Calculated properties

1. Ru (P63/mmc), Si-H pair (Si on Ru's site and interstitial H), 96-site supercell, 3.30 Å apart, sharing 3 host neighbours, H beside 6 Ru: PBEsol on rescaled r²SCAN geometries (remark: not checked against measurements) E_b (positive if bound) 0.039 eV